crystal & space group & system & method & remark & result & experiment \\
\hline
Ba$_{2}$BiGa$_{11}$O$_{20}$ & Cm, no. 8 & - & DFT (r2SCAN) & - & net spin moment 0.00 μB/atom & - \\
alpha-thorium orthosilicate & - & - & DFT (r2SCAN) & - & net spin moment 0.00 μB/atom & - \\
(011) SrAl$_{2}$Te$_{2}$Se$_{2}$ surface & Cccm, no. 66 & - & r²SCAN+rVV10 & - & ionization potential 6.10 eV & - \\
double perovskite Ba$_{2}$LuSbO$_{6}$ & - & - & hybrid DFT (HSE06) & - & calculated direct band gap 5.50 eV; calculated band gap with SOC 5.50 eV; density 7.59 g/cc; energy relative to the most stable decomposition products -101 meV/atom & - \\
LaSc$_{3}$Te$_{6}$ & P2$_{1}$/c, no. 14 & - & r²SCAN+rVV10 & - & volume 31.2 A^3/atom & - \\
(201) Sc$_{3}$Ge$_{2}$ surface & P4/mbm, no. 127 & - & DFT (r2SCAN) & - & work function 3.78 eV & - \\
Ca$_{2}$FeIrO$_{6}$ & P2$_{1}$/c, no. 14 & - & DFT (r2SCAN) & the crystal is unstable & O$_{2}$ release energy 1.86 eV per molecule & - \\
dysprosium oxymolybdate & C2/c, no. 15 & - & hybrid DFT (HSE06) & 4f levels left out & calculated direct band gap 3.59 eV; calculated band gap with SOC 3.58 eV & - \\
RhPd$_{2}$ & I4/mmm, no. 139 & - & DFT-PBEsol & - & largest atomic magnetic moment 0.49 Bohr magnetons; saturation magnetic polarisation J$_{s}$ 0.25 T; spin polarization ratio at the Fermi energy (absolute value) 1 % & - \\
Ni$_{3}$CuN & Pm$\bar{3}$m, no. 221 & - & DFT (r2SCAN) & - & net spin moment 0.20 μB/atom & - \\
(010) Ca$_{3}$Bi$_{2}$O surface & Pbam, no. 55 & - & r²SCAN+rVV10 & - & work function 2.15 eV & - \\
Sr$_{2}$NiTeO$_{6}$ & P2$_{1}$/c, no. 14 & - & r²SCAN+U & - & compression modulus 142 GPa & - \\
SrGaGe & P63/mmc & - & DFT (r2SCAN) & - & E$_{form}$ -0.64 eV/atom & - \\
Sr2AlCrAsO3 & P4/nmm & - & hybrid DFT (HSE06) & - & calculated E$_{g}$ 0.00 eV & - \\
BaMn$_{2}$Fe$_{4}$O$_{11}$ & P6$_{3}$/mmc, no. 194 & - & r²SCAN+U & - & modulus of rigidity 105 GPa; Young's modulus 268 GPa & - \\
Ti$_{4}$CrBi$_{2}$ & I4/mcm, no. 140 & without spin polarization & DFT (r2SCAN) & - & E$_{form}$ -0.22 eV/atom & - \\
HoMgNi & Cmcm & (010) surface, no spin & DFT (r2SCAN) & - & E$_{surf}$ 0.83 J/m2 & - \\
lithium metathiogermanate & P6$_{1}$, no. 169 & - & DFT (r2SCAN) & - & ε$_{static}$ (point-charge screening) 7.3 & - \\
L10 CoPt & P4/mmm & - & r²SCAN+rVV10 & - & calculated E$_{g}$ 0.00 eV & CoPt (phase not stated): band gap = 0 eV (metallic, no gap) \\
Ca4MgO5 & I4 & - & DFT (r2SCAN) & - & E$_{form}$ -3.10 eV/atom & - \\
MgTa2O6 & P42/mnm & (100) surface & DFT (r2SCAN) & - & E$_{ads}$ (H$_{2}$O, metal/metalloid ion site) -1.45 eV; E$_{ads}$ (NH$_{3}$, metal/metalloid ion site) -1.63 eV; E$_{ads}$(H$_{2}$O) − E$_{ads}$(NH$_{3}$) on a metal or metalloid ion 0.18 eV & - \\
MnNi$_{4}$ & I4/m, no. 87 & - & r²SCAN+rVV10 & - & volume 11.0 A^3/atom & - \\
Ta$_{3}$V$_{7}$Si$_{6}$ & Cm, no. 8 & - & DFT (r2SCAN) & - & net spin moment 0.00 μB/atom & - \\
IrIn6 & P4/mmm & (001) surface & DFT (r2SCAN) & - & E$_{surf}$ 0.30 J/m2 & - \\